Crystal & Symmetry & System & Theory & Remark & ω$_{max}$(Γ) [cm⁻¹] \\
\hline
NaMoGa$_{2}$F$_{6}$ & Fm-3m, no. 225 & - & SevenNet-0 (machine-learned potential) & without LO-TO splitting & 482 \\
W3MoSe2Te6 & P3m1 & -1.2% uniaxial strain along [1-100] & r2SCAN+rVV10 & without LO-TO splitting & 296 \\
GeSi2 & I-4m2 & -3% biaxial strain in the (001) plane & r2SCAN meta-GGA & without LO-TO splitting & 510 \\
CaZn$_{2}$P$_{2}$ & P-3m1, no. 164 & - & DFT (PBEsol) & without LO-TO splitting & 298 \\